Simulation summary

At the r2SCAN+rVV10 level, Mg substituting for Al at the coincidence interface of Al-terminated θ-CuAl2(001) with two sheets of graphene (1.08 nm² per solute atom, 3:20 coincidence of surface unit cells, 15° in-plane rotation, strain in graphene of 3.5% and -0.4%) (remark: not checked against measurements; an idealized interface, with no sites tried inside the graphene) shows a free-surface segregation energy from a substitutional site in bulk CuAl2 (negative if bound) (solute on the CuAl2 fracture surface) of -0.41 eV.